Computed values

We ran vdW-DF3-opt1 on a sheet of Sc2CF2 [P-3m1] (2 layers) and found that its electron affinity (EA) is 4.16 eV.
When a 2D slab of Sn₂PtS₅Se is calculated with r²SCAN (remark: doubtful), the electron affinity (EA) is 4.78 eV.
When the (001) surface of BaAgSn [P213] (7.3 Å film) is calculated with PBEsol, the electron affinity (EA) is 2.44 eV.
We ran LDA on a (100)-oriented surface of In₃Al₂AsSb₄ [C2] (14.9 Å thick film) and found that its electron affinity (EA) is 4.20 eV.
We ran r²SCAN on a (112̄0)-oriented surface of GaAlSe₃ [R3c] (6.4 Å thick film) (remark: doubtful: the cells may differ in a second way, such as a distortion that only some of them made, so their differences needn't come from the stated change) and found that its electron affinity (EA) is 4.72 eV.
We ran mBEEF on a (010)-oriented surface of Li₃TaO₄ [C2/m] (4.6 Å thick film) and found that its electron affinity (EA) is 4.85 eV.
We ran HISS+SOC on a (010)-oriented surface of Sr₂ZnPBi [P2₁/m] (4.5 Å thick film) and found that its electron affinity (EA) is 2.71 eV.
We ran TASK on a 2D slab of WSTe [Imm2] (2-layer stack) and found that its electron affinity (EA) is 3.43 eV.
We ran HSE06+D3(BJ) on a sheet of MgSn7O8 [Amm2] (1 layer) (remark: doubtful) and found that its electron affinity (EA) is 2.09 eV.
When a (110)-oriented surface of ordered Hg₀.₅Zn₀.₅Te [I4̄2d] (11.1 Å thick film) is calculated with HSE12s, the electron affinity (EA) is 3.78 eV.
When a (010)-oriented surface of CdGe₂O₅ [P1̄] (9.9 Å thick film) is calculated with LDA, the electron affinity (EA) is 5.49 eV.
We ran HSE06 on the (110) surface of ScCuSnS3 [Cmc21] (3.6 Å film) and found that its electron affinity (EA) is 2.96 eV.
When the (100) surface of Zn2Ge3O8 [C2/m] (4.8 Å film) is calculated with HSE06, the electron affinity (EA) is 2.69 eV.
When a (001)-oriented surface of Cs₂PdH₂ [Pnnm] (8.1 Å thick film) is calculated with r²SCAN, the electron affinity (EA) is 1.08 eV.
We ran r²SCAN on a (001)-oriented surface of CaZnP [C2/m] (12.5 Å thick film) and found that its electron affinity (EA) is 1.92 eV.
We ran WC on a selenium dopant on a tellurium site (SeTe) (site 2 of 6) in a sheet of Bi₅SbS₃Te₆ (site fraction 1/12) (remark: doubtful) and found that its electron affinity (EA) is 4.50 eV.
We ran HSE06 on the (010) surface of MgZn2Te3 [Cc] (19.8 Å film) and found that its electron affinity (EA) is 3.19 eV.
We ran r²SCAN+D3(BJ)-ATM on the (010) surface of In2PAs [Cm] (6.3 Å film) and found that its electron affinity (EA) is 4.44 eV.
We ran LDA on a (001)-oriented surface of KNO₂ [P2₁/c] (6.7 Å thick film) and found that its electron affinity (EA) is 2.56 eV.
We ran PBEsol+D3(BJ) on the (100) surface of MgZn3O4 [I4/mmm] (8.5 Å film) and found that its electron affinity (EA) is 3.40 eV.
We ran LAK on a (110)-oriented surface of CsCl-type KF (6.7 Å thick film) and found that its electron affinity (EA) is 0.44 eV.
When a (112̄0)-oriented surface of K₄ZnSb₂ [R3̄m] (11.9 Å thick film) is calculated with PBEsol, the electron affinity (EA) is 2.32 eV.
When a (112̄0)-oriented surface of InGa₃PAs₃ [R3m] (6.1 Å thick film) is calculated with HSE06, the electron affinity (EA) is 4.55 eV.
When the (100) surface of LiBaGaP2 [C2/m] (16.2 Å film) is calculated with r²SCAN+D3(BJ)-ATM, the electron affinity (EA) is 2.64 eV.
When a sheet of CrS2 [R3m] (1 layer) is calculated with HSE06+D3, the electron affinity (EA) is 4.73 eV.
When a 2D slab of ordered GaSe₀.₅S₀.₅ [Imm2] (2-layer stack) is calculated with vdW-DF2, the electron affinity (EA) is 4.02 eV.
We ran PBEsol on a (001)-oriented surface of BaCu₂HfSe₄ [I222] (4.2 Å thick film) and found that its electron affinity (EA) is 3.23 eV.
When a (100)-oriented surface of YSc₂N₃ [P4/nmm] (9.8 Å thick film) is calculated with MS-PBEl, the electron affinity (EA) is 2.12 eV.
When a 2D slab of ordered PtS₀.₇₅Se₁.₂₅ [Pm] (2-layer stack) is calculated with r²SCAN (remark: doubtful), the electron affinity (EA) is 4.56 eV.
We ran r²SCAN+rVV10 on a 2D slab of CdMn₂Br₆ [C2/m] (2-layer stack) and found that its electron affinity (EA) is 3.82 eV.
We ran r²SCAN+rVV10 on a (110)-oriented surface of Co₂V₂O₇ [C2/m] (9.8 Å thick film) and found that its electron affinity (EA) is 5.18 eV.
We ran HSE12 on a (101̄0)-oriented surface of CsIBr₂ [R3̄m] (14.8 Å thick film) and found that its electron affinity (EA) is 3.53 eV.